When thermal-mode ALD of HfN, step 1 HfBr<sub>4</sub>, step 2 NH<sub>3</sub>, on the HfN(100) growth surface with both Hf and N in the terminating layer (doses: 10 Pa for 2 s then 100 Pa for 10 s, with 5 s purges) is calculated with a mean-field microkinetic model on r2SCAN+rVV10//rev-vdW-DF2 (worse than guessing on published processes) (remark: this model missed its lab check; the model lacks some of a nitride's states, so a lack of growth may be false; saturation is unsure, as dense layers rebuild the surface; no growth of HfN; that may be false, as this functional puts deposition too far uphill), the net GPC (Hf, 100 °C) is 0.00 atoms/nm², the net GPC (N, 100 °C) is 0.00 atoms/nm², the net GPC (Hf, 200 °C) is 0.00 atoms/nm², the net GPC (N, 200 °C) is 0.00 atoms/nm², the net GPC (Hf, 300 °C) is 0.00 atoms/nm² and the net GPC (N, 300 °C) is 0.00 atoms/nm².
When thermal ALD of HfSi on Si-terminated HfSi(210) (axes b < c < a) from Hf(CH3O)(MeCp)2(CH3), then SiH2Cl2 (doses: 10 Pa for 2 s then 100 Pa for 10 s, with 5 s purges) is calculated with a mean-field microkinetic model on rev-vdW-DF2 (worse than guessing on published processes) (remark: this model missed its lab check; the model has no sink for the precursor's carbon, so any that stays limits growth; no growth of HfSi, with solid C favoured; that may be false, as this functional puts deposition too far uphill), the net GPC (Hf, 100 °C) is 0.00 atoms/nm² and the net GPC (Si, 100 °C) is 0.00 atoms/nm².